r²SCAN run on La5Si2Te2 (Cmce) finished: largest atomic moment = 0.47 μB, magnetisation = 0.00 T, size of the spin polarisation at Fermi level = 0.00 %, lead of parallel spins over the best other order = -40 meV per magnetic atom
G0W0 from r²SCAN run on Li2CuIn (F-43m) finished: lifetime of electrons at 2 eV by G0W0 = 4.7 fs, inelastic mean free path of electrons at 2 eV by G0W0 = 4.9 nm, inelastic mean free path of electrons at 5 eV by G0W0 = 2.41 nm, lifetime of holes at 2 eV by G0W0 = 7.5 fs, inelastic mean free path of holes at 2 eV by G0W0 = 3.6 nm